ScInBiO2 (I4mm)
functional: DFT-PBEsol
formation energy: -1.73 eV per atom

intermetallic YNi2Ga4 (I4/mmm)
functional: r2SCAN+rVV10
calculated band gap: 0.00 eV

strontium palladium fluoride SrPdF6 (Fm-3m)
functional: DFT (LDA)
lowest optical phonon at the zone centre (negative if imaginary): -44.87 cm⁻¹
mean electronic relative permittivity: 2.318
long-wavelength refractive index (mean over directions): 1.523
birefringence (extraordinary less ordinary index): 0.000

PbTiO3 (lead(II) titanate) (Pm-3m), at the lattice parameters of PbWO3
functional: HSE12
calculated band gap: 3.16 eV

intermetallic CoCu (Pm-3m)
functional: HISS
net magnetic moment: 1.20 μB per atom

Sc2GaAl3 (R-3m)
functional: DFT-PBEsol
elastic constant C33: 188.6 GPa
elastic constant C44: 73.78 GPa
Drude plasma energy (mean over directions): 3.948 eV
Drude plasma energy (in the basal plane): 3.928 eV
Drude plasma energy (along c): 3.988 eV
resistivity times mean free path, ρλ (mean over directions): 14.09 10⁻¹⁶ Ω m²

Cd3MgS3Te (P3m1)
functional: HISS
calculated smallest direct gap: 1.376 eV
hole mass (harmonic mean over directions): 0.351 m_e

chromium aluminum fluoride CrAlF6 (R-3)
functional: AK13
net magnetic moment: 0.38 μB per atom